DFT results

CrNi4 (I4/m), (001) surface, 5.2 Å film
functional: r²SCAN
net magnetization: 1.0 μ_B/atom

Sn3Ge3Se4Te2 (Cm), As substituting for Te (next to 4 Ge and 2 Sn), 25% As
functional: HSE
calculated energy of the lowest unoccupied state relative to the highest occupied state: 0.000 eV